Simulation summary

At the r²SCAN on HSE06 geometries level, a Pt_{Si} center in low quartz (SiO₂) (charge 0, spin 1, about C2 symmetry, nucleus: Si with 4 O at 1.61 to 1.63 Å, 3.17 Å from the atom with the most spin, mean of 2 alike) (remark: the isotropic part lacks core polarization) shows an isotropic part of the ²⁹Si hyperfine tensor of 5.43 MHz and an axial component b of the ²⁹Si hyperfine tensor (A∥ = a + 2b) of -0.31 MHz. At the r²SCAN with HSE06 band edges level, a Ta_{Ga} center in wurtzite GaN (space group P6₃mc) (remark: a further charge may be stable) shows a highest stable charge state of 2 e and a lowest thermodynamically stable charge state of 0.00 e. According to r2SCAN, an O atom (of a hydroxyl; neighbours Ga at 1.91 Å (which has 4 O), Zn at 2.02 Å (4 O), In at 2.53 Å (5 O); H at 0.975 Å; 0.98 Å from the defect) at interstitial H (charge +1; as a hydroxyl; nearest metals Ga at 2.4 Å, Zn at 2.5 Å, Ga at 2.9 Å, In at 3.0 Å and In at 3.0 Å) in amorphous indium gallium zinc oxide with an atomic ratio of In:Ga:Zn = 1:3:2 (remark: such values missed their lab check; a learned potential made the glass; the sign means little, as η is near 1) has an electric quadrupole coupling constant C_Q of the O-17 nucleus of 6.02 MHz and a η (EFG) of 0.94. According to r²SCAN+rVV10, one Al atom on free-standing monolayer 1H-WS2 with two neighbouring empty S columns (where it lands) (remark: this method missed its lab check) has a vertical distance from the sheet midplane of 2.03 Å. At the r²SCAN+rVV10//rev-vdW-DF2 level, the dissociation of adsorbed CHCHCHC into adsorbed CCHCHC and H on Ru(101̄1) (remark: not checked against measurements) shows a reaction energy E_rxn, non-interacting separate adsorbates of -0.53 eV. According to r²SCAN molecular dynamics, one impact of a neutral 25 eV Ar atom on chlorinated monoclinic HfO2(-111), with 2.3 terminal Cl and 6.9 bridging Cl per nm² (incident along the normal, aimed at a point 0.1 Å from the highest Hf atom, on a line that passes 0.10 Å from Hf at the top and 1.27 Å from O 1.5 Å below the top, slab at 0 K, depths below the host's highest atom, negative above it) (remark: one trajectory, not a mean) has a potential energy gain after 36.7 fs of 17.47 eV, a potential energy gain after 48.8 fs of 5.66 eV, a potential energy gain after 58.9 fs of 6.82 eV, a potential energy gain after 68.7 fs of 6.90 eV, a potential energy gain after 88.2 fs of 8.38 eV and a potential energy gain after 98 fs of 9.90 eV. At the rev-vdW-DF2 level, the reaction Rh(EtCp)(chd)* → Rh(chd)* + (EtCp)* on Rh(211) (chd: 1,3-cyclohexadiene) (remark: DFT didn't follow the whole path; the saddle is mainly another motion than the bond's breaking) shows a d(Rh–C) at the transition state for the bond being cleaved of 2.35 Å, a transition-state imaginary-mode wavenumber with immobile slab atoms, sign dropped of 29 cm⁻¹, a net QTAIM charge on the adsorbate in the transition state of -0.21 e and an E_ZPE(TS) − E_ZPE(IS) of -0.04 eV. According to r2SCAN, the boundary of a (314̄2) twin in WC (structure type WC) (remark: not checked against measurements) has a separation energy of 4.68 J/m². At the r2SCAN level, a nearest-neighbor Al_{Zn}–N_{O} pair in wurtzite ZnO (charge 0, Cs symmetry, local vibrational mode: the 4th highest of 9) (remark: its lab check passed, but had no case like this) shows an isotopic shift in harmonic frequency on replacing the defect's ¹⁴N with ¹⁵N of -1.1 cm⁻¹. At the r²SCAN+rVV10 level, the reaction Si-Si + HF → Si-F + H-Si of one molecule with one Si-Si bond in amorphous Si₄₄O₆₆ (SiOₓ, x = 1.5) (at one 2.37 Å bond picked for a low product, with the attacked Si bonded to 3 O and 1 Si, and the leaving Si to 2 O and 2 Si at angles of 99°, 109° and 117° to the bond, in the product) (remark: the glass is a bond-switching model) shows a Bader effective charge of the Si being attacked of 3.26 e, a Bader charge q(Si) of the leaving atom of 2.48 e, an atoms-in-molecules (AIM) net charge of the molecule's fluorine of -0.85 e and an atoms-in-molecules (AIM) net charge of the transferred hydrogen of -0.67 e. At the B3LYP-D4/C-PCM level, the fifth transition state in the aqueous cleavage of the Si-N bond of Si(NH2)2F-NH2 (a cluster model of silicon nitride) by H3PO4 (3 further explicit waters, etchant at 1 mol/L, associative path; at this point: 3 H transfers) shows a Si-N bond distance (bond to the leaving group) of 1.939 Å and an imaginary-mode frequency ν_i (magnitude) of 425 cm⁻¹. According to ωB97M-V//ωB97X-D3(BJ), gaseous ZnFI (name: fluoroiodozinc) has a Zn(4s) character of the attached electron's orbital at the anion's equilibrium geometry of 55 %, an I(5p) character of the attached electron's orbital at the anion's equilibrium geometry of 19 %, a F(2p) character of the attached electron's orbital at the anion's equilibrium geometry of 6 %, a weight of the relaxed anion's excess-electron orbital outside the span of the occupied free-atom shells of 17 % and a r_rms of the extra electron's orbital in the relaxed anion of 2.2 Å. According to r²SCAN+rVV10, a single WSe₂ sheet on a polar monolayer Ga₂Se₃ substrate of the α-In₂Se₃ structure type (commensurate 2×2/√3×√3 heterobilayer, twist angle 30°, strain applied to the polar layer, whose dipole points away from WSe₂ on its 6-fold coordinated face) (remark: not checked against measurements) has an interlayer E_bind of 15.74 meV Å⁻², a vertical separation between the closest atomic planes of neighboring layers of 3.510 Å and a sheet density of electrons donated to WSe₂ by the polar layer of -2.01 ×10¹² cm⁻². According to HSE06 on r²SCAN geometries, an O atom (bonded to 2 In and 1 Zn; to 3 In without the defect; 2.87 Å from the defect) at an O vacancy holding one H (charge -1; as H on metal; the missing O was bonded to 3 In and 1 Ga; nearest metals Ga at 1.9 Å, In at 2.6 Å, In at 2.7 Å, In at 3.1 Å and Ga at 3.2 Å) in a-InGaZnO₄ at a low density of 5.53 g/cm³ (remark: such values missed their lab check; a learned potential made the glass; metals trap two of the electrons, and in HSE06 such forms are almost never as stable as charge +1; includes a lasting rearrangement of the glass) has an electric quadrupole coupling constant C_Q of the O-17 nucleus of 2.81 MHz. According to transition-state theory on r²SCAN+rVV10, the reaction MoCl5 → MoCl4* + Cl* at a full inhibitor layer of butyltrihydroxysilane (bound by Si(nBu)(OH)3 → SiC4H11O3* + ½ H2; 5.6 per nm²), less one molecule per cell, on clean (100)-oriented TiN surface (lateral cell area 1.78 nm², under 10 Pa of gas) (remark: not checked against measurements; a product has no bond to the surface, and might desorb; an unconfirmed saddle; the adsorbed precursor is ionized, so this holds only at about one per cell; the product can fall back, so it assumes a further step that takes 1 s; with estimated vibrations) has a lg(r_net / s⁻¹) per site, competing pathways excluded, T = 250 °C of 4.1, a lg(r_net / s⁻¹) per site, competing pathways excluded, T = 400 °C of 2.5 and a lg(r_net / s⁻¹) per site, competing pathways excluded, T = 550 °C of -0.7. At the RPBE level, substitutional Si on the Ni site at the Σ5(210)[001] symmetric tilt grain boundary of CsCl-type NiAl (solute concentration per unit boundary area: 1.36 nm⁻²) (remark: not checked against measurements) shows a segregation energy relative to the equivalent site in bulk NiAl (negative if bound), most stable site of -1.18 eV.